{"compound": "diamond-cubic Ge", "space_group": "Fd-3m", "system": "Si on Ge's site next to interstitial H, at the measured lattice, charge +1, C3v symmetry, local vibrational mode: the 4th highest of 4", "method": "r²SCAN", "harmonic wavenumber ν̃ [cm⁻¹]": 334, "harmonic wavenumber with deuterium substituted for the hydrogen atom of the defect [cm⁻¹]": 334, "harmonic frequency with the defect's ²⁸Si replaced by ³⁰Si [cm⁻¹]": 325}
{"compound": "clean Ru(0001)", "system": "O atom (bonded to C, and to 2 Ru of the surface) of intact adsorbed butanal, surface coverage 0.99 nm⁻²", "method": "PBEsol ΔSCF on r²SCAN+rVV10 geometries", "remark": "its lab check passed, but had no case like this", "O 1s BE (vs. E_F, one-point calibration to experiment) [eV]": 531.09}
{"compound": "Mo3B2", "space_group": "P4/mbm", "method": "RPBE//rev-vdW-DF2", "remark": "not checked against measurements", "heat of formation at 298 K from harmonic phonons [eV per atom]": -0.396}
{"compound": "a Si dangling bond (backed by three N) near the interface of Si3N4 on the polar faces of Al0.25Ga0.75N", "system": "5.1 Å into the amorphous Si3N4 from interface 2, the N face, (000-1), of Al0.25Ga0.75N against Si3N4, total charge 0, reaction: Si• + HF → Si-F + H", "method": "r²SCAN+rVV10", "remark": "one path at one site in one model; a higher saddle may be missing; more than one step, with one saddle converged; not checked against measurements", "energy of the transition state with respect to the neutral dangling bond plus free HF [eV]": -0.31}